Computed values

According to HSE06+SOC, holes in calcium zirconium borate in R-3 has a Seebeck coefficient at 600 K (doping 1e+18 per cm³) of 796 μV/K, a Seebeck coefficient at 600 K (doping 1e+19 per cm³) of 598 μV/K, a Seebeck coefficient at 600 K (doping 1e+20 per cm³) of 400 μV/K and a Seebeck coefficient at 600 K (doping 1e+21 per cm³) of 207 μV/K.

At the r²SCAN+SOC level, holes in intermetallic CaZnPb in P6_3mc (remark: The undoped crystal's own electrons and holes change the coefficient by 10 μV/K or more up to 10²⁰ per cm³ at 300 K, up to 10²⁰ at 600 K and up to 10²¹ at 900 K, and the second set's often at heavier doping and lower temperature too. Those values, of which some even have their sign reversed, hang on the overlap, and on giving electrons and holes the same relaxation time. r2SCAN can close a real gap. HSE06 gives these bands no gap) shows a Seebeck coefficient at 600 K (doping 1e+18 per cm³) of -54 μV/K, a Seebeck coefficient at 600 K (doping 1e+19 per cm³) of -54 μV/K, a Seebeck coefficient at 600 K (doping 1e+20 per cm³) of -50 μV/K and a Seebeck coefficient at 600 K (doping 1e+21 per cm³) of 29 μV/K.